Simulation summary

* sellaite (magnesium fluoride), Mg-site Hf (Hf<sub>Mg</sub>): G0W0 from r2SCAN + r2SCAN relaxation energies (remark: spin-orbit coupling matters here, and is left out; less sure for a partly filled d or f shell; an unsure finite-size correction; the host's gap may be too narrow; not converged with the cell's size; not checked against measurements) (+2/+1) CTL above the VBM 7.87 eV
* neutral Ni atom interacting with a neutral Ta atom in vacuum, lowest-energy electronic state found: scalar-relativistic r2SCAN energy separation of the two lowest-lying electronic configurations found at an internuclear distance of 0.4 Å 0.32 eV, energy separation of the two lowest-lying electronic configurations found at an internuclear distance of 0.45 Å 0.22 eV, energy separation of the two lowest-lying electronic configurations found at an internuclear distance of 0.5 Å 0.48 eV, energy separation of the two lowest-lying electronic configurations found at an internuclear distance of 0.7 Å 0.33 eV, energy separation of the two lowest-lying electronic configurations found at an internuclear distance of 0.8 Å 0.40 eV, energy separation of the two lowest-lying electronic configurations found at an internuclear distance of 0.9 Å 0.46 eV
* Pt(MeCp)Me3 adsorbed on Mo(110), with half a layer of O in threefold hollows (2×1), molecular adsorption, coverage 0.89 nm⁻²: r2SCAN+rVV10 total Bader charge summed over the adsorbate atoms, net of nuclear charge 0.14 e, work function change upon adsorption -0.70 eV
* 4H-SiC (space group P63mc), Ti on Si's site next to interstitial H, 4H polytype, charge -1, Cs symmetry, local vibrational mode: the 2nd highest of 3: RPBE at r2SCAN's lattice harmonic vibrational wavenumber 1290 cm-1